Within SevenNet-l3i5 (machine-learned potential), BeZnHg3Te5 [P1] is found to have a ΔHf of -0.27 eV atom⁻¹.

Within r²SCAN+D3(BJ), an ultrathin sheet of In2Ga4Te5Se [Cm] (thickness 1 layer) is found to have a ΔHf of -0.39 eV atom⁻¹.

Substitutional Bi on the Si site (BiSi) in LiGaSi2O6 [C2/c] (1 of 8 replaced) was studied in AM05 (remark: doubtful: it includes the strain energy of another functional's geometry), where its energy of substitution equals 7.42 eV.

Sb3Se4 [C2/m] was studied in r²SCAN+D3(BJ) (remark: doubtful: the cell's symmetry or starting geometry may have kept it from a lower structure), where its volume per atom equals 26.8 Å3/atom.

Within PBEsol, a neutral Co vacancy (next to 11 Co and 1 Ni) in Co4PtNi [Pmm2] (36-atom cell) is found to have a near-Fermi-level density of states (DOS, window half-width ≈ 0.4 eV) of 1.137 states/eV per atom, a DOS spin polarization near EF of -56.06 %, a net magnetic moment of the simulation cell (spin only) of 44.94 μ_B and a largest local spin magnetic moment μ_spin of 1.825 μ_B.

Within PBEsol, the (110) surface of Sc4ZrRu5 [P4/mmm] (4.5 Å film) is found to have a work function of 3.93 eV.

the Pb5SSe3Te(100) surface [I4mm] (6.5 Å thick) was studied in BLYP (remark: doubtful: it includes the strain energy of another functional's geometry), where its γ_surf equals 0.27 J m⁻².

Within r2SCAN, a neutral Te vacancy defect (VTe) in Sb3Te2 [R-3m] (65-atom supercell) is found to have an average outward movement of the atoms coordinating the defect site of 0.060 Å and a maximum host-atom displacement Δr_max of 0.163 Å.

Au2InAl3 [P-4m2] was studied in rev-vdW-DF2, where its near-Fermi-level density of states (DOS, window half-width ≈ 0.4 eV) equals 0.287 states/eV per atom.

YAlGe [I4/mmm] was studied in HSE06, where its near-Fermi-level density of states (DOS, window half-width ≈ 0.4 eV) equals 0.355 states/eV per atom.

A neutral Se interstitial (Se_i) in Y8P3Se4S [R-3m] (32-atom supercell) was studied in vdW-DF-C09, where its near-Fermi-level density of states (DOS, window half-width ≈ 0.4 eV) equals 0.321 states/eV per atom.

Substitutional Se on the P site (SeP) (site 4 of 10) in BaSi7P10 [P1] (with 5% selenium) was studied in HSE06, where its computed widest band gap in the vicinity of the Fermi level equals 1.213 eV and its computed ε(lowest unoccupied) − ε(highest occupied) equals 0.000 eV.